DFT results

Within LDA, Mg2SnS4 (space group P-3m1) is found to have an atomic volume of 20.8 Å³/atom.

Within PET-MAD-S 1.6 (machine-learned potential), hexagonal InNaPH (space group P6_3mc) is found to have an atomic volume of 20.1 Å³/atom.